First-principles data

According to AM05, Be [P63/mmc] (remark: doubtful; without LO-TO splitting) has a highest Γ-point phonon frequency of 809 cm-1.